Simulation summary

CCSD(T)//ωB97X-D3(BJ) predicts that the gas-phase dissociative electron attachment e⁻ + dmbd → CH3C(CH2)CCH2⁻ + CH3 (parent molecule: 2,3-dimethyl-1,3-butadiene) (remark: not checked against measurements) has a thermodynamic energy threshold E_thr at 0 K of 3.10 eV.
ωB97M-V//ωB97X-D3(BJ) predicts that the gas-phase dissociative ionization e⁻ + HC3N → NCC + CH⁺ + 2 e⁻ (parent molecule: cyanoacetylene) has a thermodynamic energy threshold E_thr at 0 K of 19.81 eV.
CCSD(T)//ωB97X-D3(BJ) predicts that the gas-phase dissociative ionization e⁻ + Se(NMe2)(OH) → Se(NMe2) + OH⁺ + 2 e⁻ (remark: not checked against measurements) has a thermodynamic energy threshold E_thr at 0 K of 15.57 eV.
ωB97M-V//ωB97X-D3(BJ) predicts that electron-impact ion-pair formation from gas-phase LuOF giving LuF⁺ and O⁻ (remark: not checked against measurements) has a thermodynamic energy threshold E_thr at 0 K of 10.76 eV.